{"formula": "Mo2 Re1 S8 V1", "sg": "Cm", "case": "Sb atom occupying a S lattice site (Sb_S) (site 6 of 8), 1/16 substitution", "xc": "r2SCAN+rVV10", "substitution energy E_sub [eV]": 0.7}
{"formula": "Ba2 Ca1 O6 Re1", "sg": "I4/m", "case": "Tc atom occupying a Re lattice site (Tc_Re), 1/4 substitution", "xc": "rMS-RPBEl", "remark": "doubtful: it includes the strain energy of another functional's geometry", "substitution energy E_sub [eV]": 0.3}
{"formula": "CsSiTe3", "sg": "Cc", "case": "I substituting for Te (site 2 of 6), 1 in 24", "xc": "PBEsol+D3", "remark": "doubtful: it includes the strain energy of another functional's geometry", "substitution energy E_sub [eV]": -0.3}
{"formula": "As1 Cs1 Mn1", "sg": "P4/nmm", "case": "Li atom occupying a Mn lattice site (Li_Mn), 1/8 substitution", "xc": "SOGGA11", "remark": "doubtful: it includes the strain energy of another functional's geometry", "substitution energy E_sub [eV]": -0.6}
{"formula": "SrCa2Te3", "sg": "P-3m1", "case": "I substituting for Te (next to 3 Ca and 3 Sr), 1 in 12", "xc": "HSE", "remark": "doubtful: it includes the strain energy of another functional's geometry", "substitution energy E_sub [eV]": 1.2}
{"formula": "fergusonite lanthanum niobate", "sg": "C2/c", "case": "Sr atom occupying a La lattice site (Sr_La), 1/4 substitution", "xc": "GGA-PBEsol", "substitution energy E_sub [eV]": 4.2}
{"formula": "Ca2 N1 Sr1 Zn1", "sg": "Pmmm", "case": "O atom occupying a N lattice site (O_N), 1/6 substitution", "xc": "MACE-MPA-0 (machine-learned potential)", "substitution energy E_sub [eV]": -3.8}
{"formula": "tetragonal VIr", "case": "Si atom occupying an Ir lattice site (Si_Ir), 1/16 substitution", "xc": "r2SCAN+rVV10", "substitution energy E_sub [eV]": -0.1}